Computed values

compound	symmetry	theory	remark	mixing energy relative to Be2Ge2PSbAs2 and Be2Si2PSbAs2 in the P1 structure [meV atom⁻¹]
Be4Si3GeP2Sb2As4	P1	DFT (PBEsol)	-	-1.424
Be4SiGe3P2Sb2As4	P1	SOGGA11	doubtful: it includes the strain energy of another functional's geometry	-0.169
Be2SiGePSbAs2	P1	hybrid DFT (HSE06)	doubtful: it includes the strain energy of another functional's geometry	-1.450